Computed values

compound & symmetry & system & theory & remark & defect formation energy [eV] \\
\hline
NaBaGaF6 & P312 & neutral Cu interstitial, 27-atom cell, from the pure elements & HSE06 & - & 3.1 \\
Ga4Al4N7P & Cm & neutral N vacancy (site 7 of 7), 32-atom cell, from the pure elements & HSE06 & doubtful: it includes the strain energy of another functional's geometry & 5.4 \\
hexagonal Ti4GaC2S & #187 & neutral Ti monovacancy (site 1 of 2), 32-atom cell, from the pure elements & r2SCAN & - & 4.7 \\
cubic Ba2ScPbO6 & #225 & neutral Ba monovacancy, 30-atom cell, from the pure elements & PET-MAD-S 1.6 (machine-learned potential) & - & 10.5 \\
Mg5Au4Ge & P4/mmm & neutral Mg vacancy (site 2 of 3), 40-atom cell, from the pure elements & r2SCAN+SOC & doubtful: it includes the strain energy of another functional's geometry & 1.7 \\
tetragonal Al5NP4 & #82 & neutral Al monovacancy (next to 4 P), 30-atom cell, from the pure elements & r2SCAN & - & 5.0 \\
ZnIn5Te8 & C2 & neutral In vacancy (site 2 of 4), 28-atom cell, from the pure elements & BEEF-vdW & doubtful: it includes the strain energy of another functional's geometry & 0.4 \\
BaMg3Ga2 & P-1 & neutral Mg vacancy (next to 4 Ga and 5 Mg), 36-atom cell, from the pure elements & HSE06 & doubtful: it includes the strain energy of another functional's geometry & 1.5 \\